AuSbS2 (No. 12), at 1 GPa by PBE => total DOS at the Fermi energy 0.230 states/eV per atom, mean Fermi speed 7.937 10⁵ m/s